{"compound": "Li2Ti2NiPdGa2", "space_group": "P-4m2", "method": "r2SCAN", "Ga 4s orbital occupancy per atom": 1.2, "VBM-referenced center of mass of the occupied Ga 4s partial DOS [eV]": -6.75, "Ga 4p orbital occupancy per atom": 2.9, "VBM-referenced center of mass of the occupied Ga 4p partial DOS [eV]": -2.35}
{"compound": "C7H11Cl4N2Sb", "space_group": "C2/c", "method": "r2SCAN+rVV10", "Sb 5p orbital occupancy per atom": 1.6, "VBM-referenced center of mass of the occupied Sb 5p partial DOS [eV]": -3.84, "C 2p orbital occupancy per atom": 2.8, "VBM-referenced center of mass of the occupied C 2p partial DOS [eV]": -5.28, "Cl 3p orbital occupancy per atom": 5.5, "VBM-referenced center of mass of the occupied Cl 3p partial DOS [eV]": -2.27}